Computed values

* PdSi (Pm-3m), 1.5 GPa: DFT-PBEsol ρ 8.165 g/cc, mean nearest-neighbour distance 2.609 Å, minimum distance from Pd to any other atom 2.609 Å [observed: PdSi (MnP type, Pnma) at ambient pressure: density 7.693 g/cm³ (X-ray density)]